First-principles data

At the DFT (PBEsol) level, CdLi₂SiSe₂STe (space group Cm) shows an εs of 9.1.
At the DFT (PBEsol) level, Zn₄SiGeO₈ (space group F-43m) shows an εs of 12.6.